Computed values

## gaseous ZrF2I2
ωB97X-D3(BJ) results
electric dipole moment: 0.36 D

## orthorhombic TiSi$_2$ (space group Cmcm), Sn$_\text{i}$ migration, axes a < c < b
RPBE on r2SCAN geometries results
remark: not checked against measurements
E$_m$ along [001]: 2.02 eV
migration barrier within the (010) plane: 2.02 eV
barrier to long-range 3D migration: 2.97 eV
highest saddle-point energy along the Sn diffusion path relative to bulk Sn: 7.66 eV

## Al(CH3CH(CH2)CH3)2(acac) adsorbed on Al/Cu-terminated θ-CuAl2(101), acac: acetylacetonate
detailed balance with unit sticking on optB88-vdW//rev-vdW-DF2 results
remark: the same calculation in rev-vdW-DF2 missed its lab check on binding energies
log₁₀ of the desorption rate coefficient in s⁻¹ at 200 °C: 6.0
log₁₀ of the desorption rate coefficient in s⁻¹ at 300 °C: 8.5
log₁₀ of the desorption rate coefficient in s⁻¹ at 400 °C: 10.3

## the gas-phase ion-pair formation e⁻ + ZrCl(NMe2)2 → ZrCl(NMe2)⁻ + NMe2⁺ (rearranged) + e⁻
B2GP-PLYP-D3(BJ)//ωB97X-D3(BJ) results
remark: not checked against measurements
0 K thermochemical threshold energy: 9.03 eV